Computed values

rhombohedral C₂BiSbO₆ (space group No. 160) by rVV10 (remark: doubtful) => hole mass (harmonic mean over directions) 0.562 m_e
monoclinic SnSiO₄ (space group No. 13) by WC (remark: doubtful) => hole mass (harmonic mean over directions) 1.983 m_e
monoclinic SrNb₂O₆ (strontium metaniobate) (space group No. 12) by SOGGA (remark: doubtful) => hole mass (harmonic mean over directions) 1.213 m_e
CuAlF6 (space group R-3) by r2SCAN meta-GGA (remark: doubtful: two programs disagree under PBEsol) => hole mass (harmonic mean over directions) 5.163 m_e
trigonal TeAsBr (space group No. 156) by rVV10 => hole mass (harmonic mean over directions) 0.500 m_e, shear modulus (Hill average) 17.62 GPa, Young's modulus (Hill average) 44.60 GPa, elastic constant C11 70.57 GPa, elastic constant C12 19.29 GPa
orthorhombic Na₃VS₂Se₂ (space group No. 42) by DFT (PBEsol) => hole mass (harmonic mean over directions) 0.558 m_e, shear modulus (Hill average) 9.02 GPa, Young's modulus (Hill average) 24.12 GPa, Poisson's ratio (Hill average) 0.337, longitudinal speed of sound in a polycrystal 3.425 km/s
rhombohedral MgSc₂O₄ (space group No. 160) by mBJ => hole mass (harmonic mean over directions) 3.629 m_e
tetragonal Cs₂CrF₅ (space group No. 123) by DFT (PBEsol) (remark: doubtful) => hole mass (harmonic mean over directions) 9.181 m_e
orthorhombic ScGaAl₂N₄ (space group No. 25) by DFT-LDA (remark: doubtful) => hole mass (harmonic mean over directions) 0.900 m_e
trigonal K₂PbSnSb₂ (space group No. 156) by DFT (PBEsol) (remark: doubtful: the gap is so narrow that the bands may be inverted) => hole mass (harmonic mean over directions) 0.259 m_e
monoclinic Rb₂TeBr₃Cl₃ (space group No. 8) by DFT-LDA => hole mass (harmonic mean over directions) 1.178 m_e, highest zone-centre vibration of the computed cell 262.9 cm⁻¹, energy of mixing from Rb2TeBr6 and Rb2TeCl6 in the I4/m structure 8.131 meV/atom
monoclinic PbZnSe₂ (space group No. 8) by WC (remark: doubtful) => hole mass (harmonic mean over directions) 0.400 m_e
Ca3SnPb2Se6 (space group C2/m) by rev-vdW-DF2 => hole mass (harmonic mean over directions) 0.083 m_e, energy of mixing from CaPbSe2 and CaSnSe2 in the P4/mmm structure 0.474 meV/atom
rhombohedral NaLaTi₂O₆ (sodium lanthanum titanate) (space group No. 146) by rev-vdW-DF2 => hole mass (harmonic mean over directions) 2.610 m_e
cubic Rb₂KIrO₆ (space group No. 225) by DFT (PBEsol) (remark: doubtful) => hole mass (harmonic mean over directions) 3.986 m_e
tetragonal B₂NP (space group No. 122) by LMBJ => hole mass (harmonic mean over directions) 1.193 m_e
triclinic Ag₂Hg₂P₂Se₃S₅ (space group No. 1) by r2SCAN meta-GGA => hole mass (harmonic mean over directions) 0.785 m_e, highest zone-centre vibration of the computed cell 533.6 cm⁻¹, energy of mixing from AgHgPS4 and AgHgPSe4 in the Pc structure -0.069 meV/atom
rhombohedral BaSr₂W₂O₉ (space group No. 160) by SOGGA11 (remark: doubtful) => hole mass (harmonic mean over directions) 1.692 m_e
K2PbHgCl6 (space group R3) by r2SCAN meta-GGA => hole mass (harmonic mean over directions) 0.763 m_e
orthorhombic HfSn₂GeO₈ (space group No. 35) by mBJ => hole mass (harmonic mean over directions) 2.012 m_e
monoclinic YSc₃In₂N₆ (space group No. 10) by r2SCAN meta-GGA => hole mass (harmonic mean over directions) 0.388 m_e
Ca2SrHf2O7 (space group I4/mmm) by HLE16 => hole mass (harmonic mean over directions) 1.797 m_e
tetragonal GaPSe₄ (space group No. 112) by GLLB-SC => hole mass (harmonic mean over directions) 1.106 m_e
monoclinic ScBiSb₂Se₂Te₄ (space group No. 6) by r2SCAN+D3(BJ) => hole mass (harmonic mean over directions) 0.262 m_e, highest zone-centre vibration of the computed cell 232.0 cm⁻¹, energy of mixing from ScSb3Se2Te4 and ScBi3Se2Te4 in the Pm structure -1.060 meV/atom